Simulation summary

Within r2SCAN meta-GGA, the (01-1) triclinic YBiSc2(BO3)4 surface (P-1) is found to have a γ$_{surf}$ of 0.76 J/m^2.
the (0 0 1) In$_4$Te$_3$Se surface (P2/c) was studied in r²SCAN+rVV10, where its γ$_{surf}$ equals 0.37 J/m^2.
the (0001) CoPt surface (P6$_3$/mmc) was studied in r2SCAN meta-GGA, where its γ$_{surf}$ equals 1.21 J/m^2.
the (2 1 3) MnNi$_2$CdSb$_2$ surface (I$\bar{4}$2d) was studied in r2SCAN meta-GGA, where its γ$_{surf}$ equals 1.07 J/m^2.
the (1 3 1) NaLi$_3$Rh$_2$O$_6$ surface (C2/m) was studied in r2SCAN meta-GGA, where its γ$_{surf}$ equals 1.02 J/m^2.
the (0 1 1) Sr$_2$BeSb$_2$ surface (Pnma) was studied in r²SCAN+rVV10, where its γ$_{surf}$ equals 0.64 J/m^2.
the (1 1 2) luzonite Cu$_3$AsS$_4$ surface was studied in r2SCAN meta-GGA, where its γ$_{surf}$ equals 0.36 J/m^2.
the (0 5 1) AcCuAs$_2$ surface (Imm2) was studied in r²SCAN+rVV10, where its γ$_{surf}$ equals 1.05 J/m^2.
the (0 1 0) LaBi$_2$Se surface (Cmcm) was studied in rev-vdW-DF2, where its γ$_{surf}$ equals 0.21 J/m^2.
Within r2SCAN meta-GGA, the (21-30) surface of ScNb3Mo2N6 (P-6) is found to have a γ$_{surf}$ of 2.82 J/m^2.
the (2 1 0) RhIrSb surface (Pnma) was studied in r2SCAN meta-GGA, where its γ$_{surf}$ equals 1.29 J/m^2.
the (20$\bar{2}$3) Zr$_2$Nb$_2$Mn$_3$Fe$_3$Si$_2$ surface (P$\bar{6}$m2) was studied in r2SCAN meta-GGA, where its γ$_{surf}$ equals 2.36 J/m^2.
Within r2SCAN meta-GGA, the (0 1 $\bar{1}$) Sr$_4$La$_5$In$_5$Ta$_2$O$_{24}$ surface (P$\bar{1}$) is found to have a γ$_{surf}$ of 1.11 J/m^2.
The (21-37) surface of ScTi2Mo2Tc2 (R-3m) was studied in r2SCAN meta-GGA, where its γ$_{surf}$ equals 2.62 J/m^2.
the (11$\bar{2}$2) NbAs surface (P$\bar{6}$m2) was studied in r2SCAN meta-GGA, where its γ$_{surf}$ equals 2.04 J/m^2.
Within GGA-PBEsol, the (0 0 1) HfZn surface (Cmcm) is found to have a γ$_{surf}$ of 1.83 J/m^2.
The (0001) surface of Zr4SbN3 (P63/mmc) was studied in r2SCAN meta-GGA, where its γ$_{surf}$ equals 0.91 J/m^2.
The (131) surface of BaNiAs2 (Cmcm) (no spin) was studied in r2SCAN meta-GGA, where its γ$_{surf}$ equals 0.61 J/m^2.
the (0 0 1) Hf$_3$Zr$_4$TaC$_4$N$_4$ surface (I4/mmm) was studied in r2SCAN meta-GGA, where its γ$_{surf}$ equals 1.62 J/m^2.
the (1 1 2) Li$_3$NbS$_4$ surface (I$\bar{4}$2m) was studied in r²SCAN+rVV10, where its γ$_{surf}$ equals 0.45 J/m^2.
Within r2SCAN meta-GGA, the (001) surface of Tl9GaTi3O12 (P21) is found to have a γ$_{surf}$ of 0.11 J/m^2.
the (2 1 $\bar{1}$) Bi$_2$O$_5$ surface (C2/c) was studied in r²SCAN+rVV10, where its γ$_{surf}$ equals 0.65 J/m^2.
The (010) surface of Al2GeO5 (Cc) was studied in r2SCAN meta-GGA, where its γ$_{surf}$ equals 2.15 J/m^2.
Within r2SCAN meta-GGA, the (1 0 $\bar{1}$) monoclinic CaGa$_2$O$_4$ surface is found to have a γ$_{surf}$ of 1.19 J/m^2.
Within r²SCAN+rVV10, the (1 4 1) CsOsO$_4$ surface (Pbcn) is found to have a γ$_{surf}$ of 0.21 J/m^2.
the (3 1 0) LuHf$_2$Pt$_3$Sn$_2$Bi surface (C222$_1$) was studied in r2SCAN meta-GGA, where its γ$_{surf}$ equals 1.64 J/m^2.
Within r2SCAN meta-GGA, the (1 0 0) HfN$_2$ surface (Pa$\bar{3}$) is found to have a γ$_{surf}$ of 1.32 J/m^2.
Within r2SCAN meta-GGA, the (2 1 0) AuAl surface (Pnma) is found to have a γ$_{surf}$ of 1.09 J/m^2.
Within r2SCAN meta-GGA, the (1 0 0) Ac$_2$NTe surface (P4/nmm) is found to have a γ$_{surf}$ of 0.49 J/m^2.
the ($\bar{1}$ 1 1) Hf$_{32}$O$_{15}$N$_{32}$ surface (P1) was studied in r2SCAN meta-GGA, where its γ$_{surf}$ equals 1.48 J/m^2.
The (110) surface of La6Pd16In7 (Fm-3m) was studied in r2SCAN meta-GGA, where its γ$_{surf}$ equals 0.99 J/m^2.
Within r2SCAN meta-GGA, the (01$\bar{1}$2) Ba$_2$PbZrO$_6$ surface (R$\bar{3}$) is found to have a γ$_{surf}$ of 1.09 J/m^2.